According to HSE06@PBE, ordered ZnGa₀.₅Al₁.₅O₄ (R3̄m) has a calculated band gap of 5.2 eV.
At the PBE level, Se_Na⁰ in Na₂SeO₄ (sodium selenate) (Fddd) (28-atom cell, from the pure elements) shows a formation energy of 5.4 eV.